Computed values

[HSE06] ordered Al0.375In0.625 (No. 38): atomic volume = 23.2 Å3/atom